Calculated properties

L10 NiPt in P4/mmm, (1 1 0) surface, 5.7 Å film / DFT-PBEsol / computed band gap: 0.00 eV; vs measured: bulk Pt0.5Ni0.5 (alloy, disordered fcc, Fm-3m): band gap = 0 eV (a metal, no gap)